Calculated properties

TiTaNbC3 [I4mm, tetragonal], -0.8% biaxial strain parallel to (001) | DFT-r2SCAN | mean atomic volume 10.8 Å3/atom
Y2CoC4 [Ibam] | DFT-PBE | ΔH_f -0.29 eV atom⁻¹
Ti6CN5 [C2/m], +1.5% biaxial strain in the (100) plane | PET-OMat-S (machine-learned potential) | mean atomic volume 9.9 Å3/atom
Sc2ZrN2S2 [P-6m2, hexagonal] | DFT-PBE | density 3.783 g/cm^3 | average distance from each atom to its closest neighbor 2.366 Å | a 3.499 Å | lattice constant c 11.31 Å | average Sc-site bond length (6 nearest neighbors) 2.513 Å
GeS [Fm-3m, cubic], constrained to the GeSe lattice | rev-vdW-DF2 | bulk modulus K 38 GPa; vs observed: unstrained GeS (alpha-SnS type, Pnma): bulk modulus 40.7 GPa
CrOCl, sheet | revPBE | ionization energy 5.59 eV
HfSSe [P3m1, trigonal] | GW (G0W0@PBE) | calculated electronic band gap 1.25 eV
CdHgBr4, sheet | DFT-r2SCAN | electron affinity (EA) 4.80 eV